PtNiS₄ (P2/m), 2D sheet, 1L nanosheet | r2SCAN+D3(BJ) | cleaving energy: 0.42 J/m²
AgIn₃P₂Te₂ (P-4m2), Si replacing P, 1 in every 8 substituted | DFT (r2SCAN) | a-axis lattice constant: 4.316 angstrom | length of lattice vector c: 12.76 angstrom | doped-site bond distance d_avg, averaged over the 4 nearest neighbours: 2.567 angstrom | ΔV_atom/V_atom: 0.210 %
Nb2IrRh (P4/mmm) | mTASK | electronic DOS in a window of about ±0.4 eV centered on the Fermi energy: 0.729 states/eV per atom
BaVRuO₆ (P312), (11-20) slab, 5.1 Å slab | DFT (PBEsol) (remark: not the ground state) | net spin moment: 0.11 μ_B/atom
CdZn₄S₂Te₃ (R3m) | DFT (PBEsol) (remark: without LO-TO splitting) | highest optical phonon frequency at Γ: 319 cm⁻¹
SnGe₄Si (P1), In replacing Sn (next to 2 Ge and 2 Si), 1 in every 4 substituted | PET-OMat-S (machine-learned potential) | substitution energy E_sub: 0.41 eV
Cs2SeCl6 (Fm-3m), (110) surface, 10.9 Å film | DFT (PBEsol) | electron affinity (EA): 4.09 eV
Hf4N5 (I4/m) | vdW-DF | electronic DOS in a window of about ±0.4 eV centered on the Fermi energy: 0.188 states/eV per atom
In₂Sn₇ (P-31m), (10-10) slab, 9.8 Å slab | vdW-DF-cx | vacuum work function: 3.83 eV
Ti₆Ga₂C (Fm-3m), Al replacing Ga, 1 in every 8 substituted | DFT (PBEsol) | electronic DOS in a window of about ±0.4 eV centered on the Fermi energy: 1.071 states/eV per atom | total magnetic moment per cell: 7.689 μB | largest local magnetic moment (spin contribution): 0.180 μB
BaPt₂CuGa₄ (R-3m), (10-10) slab, 4.9 Å slab | DFT (PBEsol) | specific surface energy: 0.94 J/m²
BaCoO3 (R-3m), neutral O interstitial, 30-atom cell, from the pure elements | DFT (r2SCAN) | formation enthalpy: 1.20 eV
CaCu₂As₂ (P4/nmm), (100) slab, 8.2 Å slab | WC | electronic DOS in a window of about ±0.2 eV centered on the Fermi energy: 0.522 states/eV per atom
ordered TiIn₀.₅Ga₀.₅ (P4/mmm), neutral O at an interstitial site, 32-atom supercell | hybrid DFT (HSE06) | electronic DOS in a window of about ±0.4 eV centered on the Fermi energy: 0.460 states/eV per atom
LaBiO₂Te (I4mm), neutral Bi-on-La antisite, 25-atom host supercell, chemical potentials taken from the elemental phases | SG4 | formation enthalpy: 5.07 eV
InGaAl₂N₄ (I-42m), neutral Ga-on-N antisite, 40-atom supercell | DFT (LDA) | calculated largest gap near EF: 1.236 eV | calculated HOMO-LUMO energy gap ΔEHL: 0.494 eV
LaAl₃S₆ (R3) | PET-MAD-S 1.6 (machine-learned potential) | formation energy per atom: -1.47 eV/atom
At₂Br (C2), 2D sheet, 4L | DFT (LDA) | cleaving energy: 0.16 J/m²
Lu6AsS4 (Cmcm) | DFT (r2SCAN) | a-axis lattice constant: 3.772 angstrom | length of lattice vector b: 12.39 angstrom | length of lattice vector c: 19.33 angstrom | crystal density: 9.207 g cm⁻³ | mean nearest-neighbour (NN) spacing: 2.660 angstrom | mean nearest-neighbour (NN) distance of arsenic for a coordination number of 8: 2.961 angstrom
V2Se3, sheet | DFT (LDA) (remark: doubtful) | vacuum work function: 5.22 eV
AgCu2PS4 (Pmn21), Ir substituting for Ag, 1 in 4 | DFT (r2SCAN) | calculated largest gap near EF: 0.412 eV | calculated HOMO-LUMO energy gap ΔEHL: 0.412 eV
Ca₂YZn₃ (P4/mmm) | hybrid DFT (HSE06) (remark: doubtful: it includes the strain energy of another functional's geometry) | formation energy per atom: -0.25 eV/atom
KNa₂H₃Cl₆ (C2/m) | PET-OMAD-S (machine-learned potential) | atomic volume: 25.2 Å³/atom
delafossite PtCoO₂, Ca replacing Pt, with 7.69% calcium | r2SCAN+SOC | electronic DOS in a window of about ±0.4 eV centered on the Fermi energy: 0.127 states/eV per atom
LaCoPdSb₂ (P4/nmm), (110) slab, 4.5 Å slab | PBEsol+DMFT | max. long-lived d moment (PM state): 0.445 μB | highest instantaneous on-site magnetic moment of the d electrons: 1.520 μB | quasiparticle mass renormalization: 1.327
Cs₃RbCd₂Pb₂ (Pm), In replacing Pb (site 2 of 2), 1 in every 8 substituted | DFT (r2SCAN) | total magnetic moment per cell: 1 μB | largest local magnetic moment (spin contribution): 0.131 μB
monoclinic zinc tungstate, Sb replacing Zn, 1 in every 4 substituted | HISS | calculated HOMO-LUMO energy gap ΔEHL: 0.357 eV | total magnetic moment per cell: 1 μB | largest local magnetic moment (spin contribution): 0.199 μB
Ru₃RhAl₄ (I4/mmm), neutral vacancy on the Rh sublattice, 40-atom supercell | DFT (r2SCAN) | average outward relaxation of the first-neighbor shell around the defect: 0.013 angstrom | maximum change in position of a host atom: 0.020 angstrom
CaPb₄S₅ (Immm) | DFT (LDA) | transverse sound velocity vt of the polycrystalline aggregate: 2.276 km s⁻¹ | Debye temperature (elastic): 258.6 K
ScPb₂BiO₆ (P2₁/c), (010) slab, 8.8 Å slab | DFT (r2SCAN) | specific surface energy: 0.97 J/m²
Zr₆AgIn (Pm-3) | SCAN+rVV10 | electronic DOS in a window of about ±0.4 eV centered on the Fermi energy: 0.911 states/eV per atom
KTlO (C2/m), (010) surface, 3.6 Å film | hybrid DFT (HSE06) | mean nearest-neighbour (NN) spacing: 2.444 angstrom | film thickness measured between the outermost atomic centers: 3.311 angstrom | min. internuclear distance: 2.320 angstrom